Computed values

Crystal & Case & Method & Result \\
\hline
the first intermediate in the aqueous cleavage of the Si-O bond of Si(CH=CH2)(OH)2-OSiH3 (a cluster model of a low-k film or a silane's monolayer) by water (helped by H3PO4) & 3 further explicit waters, etchant at 1 mol/L, associative path; at this point: adduct & ωB97M-V/SMD//B3LYP-D4 & Si-O Wiberg bond order (bond to the leaving group) 0.56; intrinsic atomic orbital charge on the central Si 1.76 e; intrinsic atomic orbital charge on the leaving O -1.00 e \\
second intermediate in the aqueous cleavage of the Si-O bond of Si(OH)3-OB(OH)3⁻ (a cluster model of borosilicate glass) by H3PO4 & 3 further explicit waters, etchant at 1 mol/L, associative path; at this point: adduct & ωB97M-V/SMD//B3LYP-D4 & Si-O Wiberg bond order (bond to the leaving group) 0.39; intrinsic atomic orbital charge on the central Si 1.87 e; intrinsic atomic orbital charge on the leaving O -0.73 e \\
second intermediate along the reaction coordinate for Si–O cleavage by HF$_{2}$⁻ in water (SiO$_{2}$ modeled as a Si(OH)F$_{2}$-OSiH$_{3}$ cluster) & 2 further explicit waters, etchant at 1 mol/L, associative path; at this point: adduct & ωB97M-V/SMD//B3LYP-D4 & Si-O Wiberg bond order (bond to the leaving group) 0.55; intrinsic atomic orbital charge on the central Si 1.98 e; intrinsic atomic orbital charge on the leaving O -1.02 e \\
first transition state in the aqueous cleavage of the Si-O bond of Si(OH)2F-OSi(OH)3 (a cluster model of SiO2) by F⁻ with NH4⁺ & 3 further explicit waters, etchant at 1 mol/L, its parts already together, associative path; at this point: Si-F forms & ωB97M-V/SMD//B3LYP-D4 & Si-O Wiberg bond order (bond to the leaving group) 0.72; intrinsic atomic orbital charge on the central Si 1.97 e; intrinsic atomic orbital charge on the leaving O -1.02 e; Si-F Wiberg bond order (forming bond) 0.17 \\